DFT-r2SCAN gives SrMnTeO6 (P312, No. 149) a formation energy per atom of -2.1 eV atom⁻¹.
PBEsol+DMFT gives Al substituting for Fe (site 1 of 4) in Fe2Co3 (P3m1) (25% Al) a maximum PM-phase persistent d-shell moment of 0.911 Bohr magnetons and a maximum instantaneous local moment of a d shell of 2.030 Bohr magnetons.
DFT-HSE06 gives a neutral zinc-site vacancy in Mg2ScZn (F-43m, No. 216) (32-atom host supercell, chemical potentials taken from the elemental phases) (remark: doubtful: it includes the strain energy of another functional's geometry) a formation energy E_f of 1.9 eV.
DFT-PBEsol gives MgZn2CoF8 (P-1, No. 2) a V/N of 11 Å³ per atom.
PET-MAD-S 1.6 (machine-learned potential) predicts that a neutral native scandium interstitial in Sc5Sb4Se (Immm, No. 71) (30-atom host supercell, chemical potentials taken from the elemental phases) has a formation energy E_f of 2.8 eV.
TPSS predicts that an iron dopant on an indium site in delafossite AgInO2 (R-3m, No. 166) (14.3% Fe-doped) has a total magnetization of the cell of 2.916 Bohr magnetons and a maximum local spin moment of 2.530 Bohr magnetons.
PET-OMat-S+D3(BJ) (machine-learned potential) gives CsKNaUCl6 (F-43m, No. 216) a formation energy per atom of -2.1 eV atom⁻¹.
DFT-r2SCAN predicts that Co8Li3ZnGe4 (I4/mmm, No. 139) has a formation energy per atom of 0.1 eV atom⁻¹.
DFT-r2SCAN predicts that the (010) surface of Zn3Se2Te (Cc) (12.3 Å film) has a valence band maximum below the vacuum level of 5.7 eV.
DFT-r2SCAN predicts that Hf substituting for Nb in TaNb (Fd-3m) (1 in 16) has a N(E) within ~0.4 eV of EF of 1.356 states/eV per atom.
DFT-HSE06 predicts that the (11-20) surface of CdZn2S3 (R3m, No. 160) (7.8 Å thick film) has a conduction band minimum below the vacuum level of 3.5 eV.
DFT-r2SCAN gives a cobalt dopant on a silicon site (site 1 of 3) in Nb5Si3 (Fmmm, No. 69) (site fraction 1/12) a N(E) within ~0.4 eV of EF of 0.453 states/eV per atom.
DFT-r2SCAN gives a zinc dopant on an aluminum site in B2 NiAl (Pm-3m, No. 221) (25% Zn-doped) a N(E) within ~0.4 eV of EF of 0.482 states/eV per atom.
PBEsol+DMFT gives Cu substituting for Al (6-fold site) in sillimanite (Al2SiO5) (Pnma) (1 in 8) a maximum PM-phase persistent d-shell moment of 1.596 Bohr magnetons and a maximum instantaneous local moment of a d shell of 1.681 Bohr magnetons.
r²SCAN+SOC predicts that the (110) surface of TaMo10 (C2/m, No. 12) (4.1 Å thick film) has a calculated energy gap of 0.0 eV.
MVS predicts that a film with its surfaces parallel to the (111) planes of YbTl3 (with a thickness of about 8 Å) (remark: doubtful) has a N(E) within ~0.2 eV of EF of 0.582 states/eV per atom.